First-principles data

Ti4GeN3 (P63/mmc), element: Ge; r²SCAN, harmonic; lowest zone-center optical phonon frequency from r2SCAN (imaginary modes shown as negative) 69 cm-1; highest optical phonon frequency at the Gamma point calculated with r2SCAN without LO/TO splitting 576 cm-1; softest cell-doubling zone-boundary phonon in r2SCAN (imaginary frequencies given as negative) 38 cm-1; r2SCAN most negative phonon frequency (0 if no imaginary modes) 0 cm-1; ω_max (r2SCAN) 594 cm-1; ⟨ωph⟩ (r2SCAN) 352 cm-1